Calculated properties

Q: What does HSE06 give for P on Si's site next to interstitial N in 4H-SiC (space group P63mc) (4H polytype, charge +1, spin 1/2, on the quasi-cubic site of Si, about C1 symmetry, nucleus: C with 1 P at 1.79 Å and 3 Si at 1.88 to 1.95 Å, 2.7 Å from the atom with the most spin)?
A: The principal ¹³C hyperfine value (smallest in size) is 16.3 MHz, the principal ¹³C hyperfine value (middle in size) is 16.5 MHz, the principal ¹³C hyperfine value (largest in size) is 26.4 MHz and the core-polarization part of the isotropic ¹³C hyperfine coupling is -2.69 MHz.